First-principles data

Calculations on the (11-20) surface of NiCo₂SiGe (P-6m2) (5.7 Å film) with vdW-DF yield a WF of 4.72 eV.